DFT results

## bixbyite indium(III) oxide (space group Ia-3), substitutional Ir impurity at the In site (Ir_In), charge +1, spin 1/2, on the In site with 6 O at a mean 2.18 Å, about Ci symmetry, nucleus: In with 6 O at 2.13 to 2.24 Å, 3.35 Å from the atom with the most spin, mean of 2 alike
r2SCAN on HSE06 geometries results
quadrupolar coupling constant CQ of ¹¹⁵In: 130 MHz
net unpaired spin inside the atomic Voronoi polyhedron: -0.001 electrons